At the r2SCAN+rVV10 level, CsScP2Se4S3 (C2) shows a zz component of the Cs electric-field-gradient tensor in its principal axis system of 5.14 ×10²¹ V/m², a (V_xx − V_yy)/V_zz at the Cs site of 0.66, a size of the Cs NMR quadrupolar coupling C_Q of 0.426 MHz, a highest ν_NQR(Cs) of 0.087 MHz, a zz component of the Sc electric-field-gradient tensor in its principal axis system of -0.93 ×10²¹ V/m² and a (V_xx − V_yy)/V_zz at the Sc site of 0.73.